| Formula | Space group | Case | Method | Remark | Result |
|---|---|---|---|---|---|
| amorphous In-Ga-Zn oxide (In:Ga:Zn = 5:1:3) | - | O atom (bonded to 2 In and 1 Zn; 3.99 Å from the defect) at interstitial H (charge -1; as a hydroxyl; nearest metals In at 2.5 Å, In at 2.6 Å, In at 2.6 Å, Ga at 2.7 Å and Zn at 3.0 Å) | HSE06 on r2SCAN geometries | such values missed their lab check; a learned potential made the glass; it may ionize in a larger cell; metals trap two of the electrons, and in HSE06 such forms are almost never as stable as charge +1 | nuclear quadrupole coupling constant C_Q of ¹⁷O 3.29 MHz |
| rock-salt ZnO co-doped with 4.17 at.% Na and 4.17 at.% Ga (cation basis) | - | no applied stress, one SQS realization with cell contents Zn44Na2Ga2O48 | r2SCAN | the same calculation in r2SCAN+rVV10 missed its lab check | relative energy (wurtzite phase = 0) 175.6 meV per formula unit |
| (0001)-oriented β-Si3N4 with 6.0 NH2 and 6.0 NH surface species per nm² | - | band of the N-H stretch of weakly hydrogen-bonded NH bonded to two Si (2 modes per cell) at the reacting site before the step N-H* + B2H6 → N-B2H5* + H2, supercell cross-section 1.5 nm² | rev-vdW-DF2 | not checked against measurements | infrared intensity per cell for polarization perpendicular to the surface 25 km/mol |
| monoclinic hafnium(IV) oxide | P21/c | pair made of an interstitial H atom and a Nb dopant on a Hf site, spin state with total moment 0 μB for defect charge +2 and 1 μB for defect charge +1, metastable form of the defect at charge +1 | DD-r2SCAN | the pair isn't bound at some charges; the host also self-traps holes; such barriers missed their lab check, and real ones can be far lower | hole capture barrier from Marcus theory (initial charge state +1) 2.29 eV |